rutile TiO2 with 2 Ti replaced by Al and 1 oxygen vacancy in a supercell of 8 formula units, lowest arrangement found, (110) film at 0% biaxial strain, space group Cm, the ideal rutile cell's axes a ≤ b / r2SCAN+rVV10 (remark: not checked against measurements; undoped rutile TiO2 comes out much too soft; includes local shifts around the defects) / average a-axis polar displacement of titanium atoms 0.038 Å / mean Ti polar displacement along the b axis 0.038 Å / mean Ti polar displacement along the c axis 0.042 Å / point-charge polarization with formal ionic charges 12.4 μC/cm²
rutile TiO2 with 2 Ti replaced by Y and 1 oxygen vacancy in a supercell of 8 formula units, lowest arrangement found, (110) film at 0% biaxial strain, space group Imm2, the ideal rutile cell's axes a ≤ b / DFT (PBEsol) (remark: not checked against measurements; for one orientation of the dopants; undoped rutile TiO2 comes out much too soft; includes local shifts around the defects) / average a-axis polar displacement of titanium atoms 0.083 Å / mean Ti polar displacement along the b axis 0.083 Å / mean Ti polar displacement along the c axis 0.000 Å / point-charge polarization with formal ionic charges 10.3 μC/cm²